{"compound": "Li₂MnNpCl₈", "space_group": "P2/m", "method": "r2SCAN+U", "barycentre of the filled part of the Cl 3p band referenced to the valence band edge Ev [eV]": -2.17}
{"compound": "NaAgSn₂I₆", "space_group": "R3", "method": "r2SCAN+rVV10", "barycentre of the filled part of the I 5p band referenced to the valence band edge Ev [eV]": -2.58}
{"compound": "PbMnH₂Cl₈", "space_group": "C2/m", "method": "r2SCAN+U+rVV10", "barycentre of the filled part of the H 1s band referenced to the valence band edge Ev [eV]": -5.54, "Cl 3p electron count per atom (filled states)": 5.4, "barycentre of the filled part of the Cl 3p band referenced to the valence band edge Ev [eV]": -2.01}
{"compound": "K₂InI₃", "space_group": "Immm", "method": "r2SCAN+rVV10", "barycentre of the filled part of the I 5p band referenced to the valence band edge Ev [eV]": -2.00}
{"compound": "YCuMgTe₃", "space_group": "P2₁/m", "method": "r2SCAN+rVV10", "barycentre of the filled part of the Te 5p band referenced to the valence band edge Ev [eV]": -2.81}
{"compound": "KCeCuTe₃", "space_group": "Cmcm", "method": "r2SCAN+rVV10", "barycentre of the filled part of the Cu 3d band referenced to the valence band edge Ev [eV]": -2.00, "Te 5s electron count per atom (filled states)": 1.7, "barycentre of the filled part of the Te 5s band referenced to the valence band edge Ev [eV]": -10.37, "Te 5p electron count per atom (filled states)": 4.6, "barycentre of the filled part of the Te 5p band referenced to the valence band edge Ev [eV]": -1.92}
{"compound": "Sr2GaGeP", "space_group": "P21/m", "method": "r2SCAN+rVV10", "barycentre of the filled part of the Ge 4p band referenced to the valence band edge Ev [eV]": -1.76, "P 3p electron count per atom (filled states)": 4.6, "barycentre of the filled part of the P 3p band referenced to the valence band edge Ev [eV]": -2.17}
{"compound": "BaSiAs₂", "space_group": "I4̄2d", "method": "r2SCAN+rVV10", "barycentre of the filled part of the As 4p band referenced to the valence band edge Ev [eV]": -2.76}
{"compound": "KSb₅S₈", "space_group": "Pc", "method": "r2SCAN+rVV10", "barycentre of the filled part of the S 3p band referenced to the valence band edge Ev [eV]": -2.40}
{"compound": "Ag3InTiTe4", "space_group": "P-43m", "method": "r2SCAN+rVV10", "barycentre of the filled part of the Ti 3d band referenced to the valence band edge Ev [eV]": -1.64, "Te 5s electron count per atom (filled states)": 1.8, "barycentre of the filled part of the Te 5s band referenced to the valence band edge Ev [eV]": -11.08, "Te 5p electron count per atom (filled states)": 4.6, "barycentre of the filled part of the Te 5p band referenced to the valence band edge Ev [eV]": -2.53}
{"compound": "CsNdHgSe₃", "space_group": "Cmcm", "method": "r2SCAN+rVV10", "barycentre of the filled part of the Se 4p band referenced to the valence band edge Ev [eV]": -1.59}
{"compound": "KYbAsS4", "space_group": "P21/m", "method": "r2SCAN+rVV10", "barycentre of the filled part of the As 4s band referenced to the valence band edge Ev [eV]": -9.80, "As 4p electron count per atom (filled states)": 2.7, "S 3p electron count per atom (filled states)": 4.6, "barycentre of the filled part of the S 3p band referenced to the valence band edge Ev [eV]": -3.95}
{"compound": "Rb₂YbTe₂", "space_group": "Ibam", "method": "r2SCAN+rVV10", "barycentre of the filled part of the Te 5s band referenced to the valence band edge Ev [eV]": -11.50, "Te 5p electron count per atom (filled states)": 4.9, "barycentre of the filled part of the Te 5p band referenced to the valence band edge Ev [eV]": -3.07}
{"compound": "K₂USb₂Se₆", "space_group": "C2/m", "method": "r2SCAN+rVV10", "barycentre of the filled part of the Sb 5s band referenced to the valence band edge Ev [eV]": -8.27, "Sb 5p electron count per atom (filled states)": 2.3, "Se 4p electron count per atom (filled states)": 4.6, "barycentre of the filled part of the Se 4p band referenced to the valence band edge Ev [eV]": -2.52}
{"compound": "CsRbEu2Sb2", "space_group": "P4mm", "method": "r2SCAN+rVV10", "barycentre of the filled part of the Eu 4f band referenced to the valence band edge Ev [eV]": -0.09, "Sb 5s electron count per atom (filled states)": 1.6, "barycentre of the filled part of the Sb 5s band referenced to the valence band edge Ev [eV]": -8.62, "Sb 5p electron count per atom (filled states)": 4.2, "barycentre of the filled part of the Sb 5p band referenced to the valence band edge Ev [eV]": -1.76}
{"compound": "SnV₃Br₈", "space_group": "R3̄m", "method": "r2SCAN+U+rVV10", "barycentre of the filled part of the Br 4p band referenced to the valence band edge Ev [eV]": -3.50}
{"compound": "rubidium hexachlorostannate", "space_group": "Fm3̄m", "method": "r2SCAN+rVV10", "barycentre of the filled part of the Cl 3p band referenced to the valence band edge Ev [eV]": -1.27}
{"compound": "Ag₂ZnP₂S₆", "space_group": "C2/c", "method": "r2SCAN+rVV10", "barycentre of the filled part of the S 3p band referenced to the valence band edge Ev [eV]": -2.90}
{"compound": "ordered K₁.₅Na₀.₅TlI₃", "space_group": "C2/m", "method": "r2SCAN+rVV10", "barycentre of the filled part of the I 5p band referenced to the valence band edge Ev [eV]": -1.20}
{"compound": "RbAg₂NbCl₈", "space_group": "P1̄", "method": "r2SCAN+rVV10", "barycentre of the filled part of the Cl 3p band referenced to the valence band edge Ev [eV]": -3.37}
{"compound": "WTeSe₃Br", "space_group": "P1̄", "method": "r2SCAN+rVV10", "barycentre of the filled part of the Se 4p band referenced to the valence band edge Ev [eV]": -3.12, "Br 4p electron count per atom (filled states)": 5.4, "barycentre of the filled part of the Br 4p band referenced to the valence band edge Ev [eV]": -1.89}
{"compound": "CaLaSbTe", "space_group": "R3m", "method": "r2SCAN+rVV10", "barycentre of the filled part of the Sb 5p band referenced to the valence band edge Ev [eV]": -1.11, "Te 5s electron count per atom (filled states)": 1.7, "barycentre of the filled part of the Te 5s band referenced to the valence band edge Ev [eV]": -10.81, "Te 5p electron count per atom (filled states)": 4.9, "barycentre of the filled part of the Te 5p band referenced to the valence band edge Ev [eV]": -2.47}
{"compound": "TlHg₃Cl₇", "space_group": "C2/m", "method": "r2SCAN+rVV10", "barycentre of the filled part of the Cl 3p band referenced to the valence band edge Ev [eV]": -2.07}
{"compound": "K₂GeI₂Cl₂", "space_group": "I4/mmm", "method": "r2SCAN+rVV10", "barycentre of the filled part of the I 5p band referenced to the valence band edge Ev [eV]": -1.98, "Cl 3p electron count per atom (filled states)": 5.5, "barycentre of the filled part of the Cl 3p band referenced to the valence band edge Ev [eV]": -3.90}
{"compound": "RbTl₄Br₅", "space_group": "Immm", "method": "r2SCAN+rVV10", "barycentre of the filled part of the Br 4p band referenced to the valence band edge Ev [eV]": -1.86}
{"compound": "BaCu2SiSe4", "space_group": "I222", "method": "r2SCAN+rVV10", "barycentre of the filled part of the Se 4p band referenced to the valence band edge Ev [eV]": -3.72}
{"compound": "ordered ZnSnSb₀.₅As₁.₅", "space_group": "C2", "method": "r2SCAN+rVV10", "barycentre of the filled part of the As 4p band referenced to the valence band edge Ev [eV]": -3.07}
{"compound": "CsGaSb₂", "space_group": "C2/c", "method": "r2SCAN+rVV10", "barycentre of the filled part of the Sb 5s band referenced to the valence band edge Ev [eV]": -9.11, "Sb 5p electron count per atom (filled states)": 3.5, "barycentre of the filled part of the Sb 5p band referenced to the valence band edge Ev [eV]": -2.48}
{"compound": "Tl6At5Br", "space_group": "C2/m", "method": "r2SCAN+rVV10", "barycentre of the filled part of the Br 4p band referenced to the valence band edge Ev [eV]": -2.37}
{"compound": "Cs2Sn3Se7", "space_group": "C2/c", "method": "r2SCAN+rVV10", "barycentre of the filled part of the Se 4p band referenced to the valence band edge Ev [eV]": -1.58}
{"compound": "KTm2Cu3Se5", "space_group": "Cmcm", "method": "r²SCAN", "barycentre of the filled part of the Se 4p band referenced to the valence band edge Ev [eV]": -3.32}
{"compound": "Tl₂Ni₃S₄", "space_group": "Fmmm", "method": "r²SCAN", "barycentre of the filled part of the S 3p band referenced to the valence band edge Ev [eV]": -3.61}